Calculations on the (100) face of AgIn$_4$Ni (I422) (t$_{film}$ = 6.8 Å) with PBE yield a work function Φ of 4.05 eV.

With PBEsol, we obtain for As incorporated on the Si sublattice (next to 2 Pd, 4 Pt and 2 Si) in GePdPt$_3$Si$_3$ (Pm) (doped with 16.7% arsenic, biaxially strained by +1.5% in the ordered crystal's own (100) plane) a DOS within ~0.4 eV of E$_F$ of 0.314 states/eV per atom.

Calculations on a neutral vacant N site (next to 3 Al and 1 Ga) in Al$_2$GaN$_4$Sc (Pm) (supercell size: 32 atoms) with SCAN yield a total spin magnetic moment of the cell of 1 Bohr magnetons and a maximum local spin moment of 0.104 Bohr magnetons.

Calculations on a neutral vacant Mo site in MoN$_2$W (P3m1) (supercell size: 36 atoms) with PBE yield a DOS within ~0.4 eV of E$_F$ of 0.549 states/eV per atom.

With PBE, we obtain for neutral Se on the W site in MoSe$_2$Te$_2$W (P$\bar{6}$m2) (supercell size: 24 atoms) a total spin magnetic moment of the cell of 0.000 Bohr magnetons and a maximum local spin moment of 0.000 Bohr magnetons.

With optB88-vdW, we obtain for the (110) face of FeMnV$_2$ (P4/mmm) (t$_{film}$ = 8.0 Å) (remark: doubtful) a work function Φ of 4.90 eV.

With rSCAN, we obtain for In incorporated on the Cd sublattice in CdSb$_2$Sn (R3m) (site fraction 1/7) a DOS within ~0.4 eV of E$_F$ of 0.188 states/eV per atom.

Calculations on VF2 (P42/mnm) (under +0.5% of biaxial strain in the (001) plane) with PBEsol yield a lattice parameter along the a axis of 4.756 angstrom and a unit-cell parameter c of 3.234 angstrom. Experiment gives unstrained VF2 (rutile, P42/mnm) a = 4.8, c = 3.24 Å (X-ray diffraction).

Calculations on the (001) face of Ruddlesden-Popper Ba$_2$O$_4$Ru (t$_{film}$ = 13.3 Å) with LDA yield a computed energy gap of 0.00 eV.

With PBEsol, we obtain for a thin film exposing the (111) face of NiSi$_2$ (thickness ~9 Å, V replacing the outermost Si atoms) a work function Φ of 4.00 eV.

With MACE-MPA-0 (machine-learned potential), we obtain for AgNaO (F$\bar{4}$3m) a formation energy of -0.62 eV per atom.

Calculations on GeRu$_2$Si (P2$_1$) with PBEsol yield a formation energy of -0.49 eV per atom.